DFT results

Formula  Symmetry  System  Method  Electron affinity [eV]
CuCd2GaS4  Cm  (010) surface, 7.8 Å film  DFT-HSE06  3.75
monoclinic RbHgBr$_3$ (rubidium mercury bromide)  C2/m  (001) surface plane, 10.2 Å film  HSE12s  3.49
monoclinic Pb3 Se2 Sn2 Te3  C2/m  (100) surface plane, 19.1 Å film  DFT-HSE06  3.94
H4NI  P4/nmm  sheet, 2 layers  rVV10  2.99
Al5PAsSb3  Imm2  (010) surface, 4.2 Å film  DFT-PBEsol  3.89
trigonal MgZn$_2$N$_2$ (magnesium zinc nitride)  P$\bar{3}$m1  (10$\bar{1}$1) surface plane, 5.1 Å film  DFT-HSE06  3.04
baddeleyite-type ScOF  -  (010) surface plane, 7.7 Å film  DFT (LDA)  1.44
monoclinic InAlTe$_3$ (indium aluminum telluride)  P2$_1$/c  (010) surface plane, 12.2 Å film  PBEsol+D3(BJ)  4.52